DFT results

compound	system	functional	remark	¹⁷O NMR quadrupolar coupling parameter C_Q [MHz]
amorphous InGaZnO₄	O atom (bonded to 2 In, 1 Ga and 1 Zn; 3.35 Å from the defect) at an O vacancy (charge 0; the missing O was bonded to 3 In and 1 Ga; nearest metals In at 1.5 Å, In at 2.1 Å, Ga at 2.5 Å, In at 2.8 Å and Ga at 3.5 Å)	HSE06 on r2SCAN geometries	such values missed their lab check; a learned potential made the glass	-2.19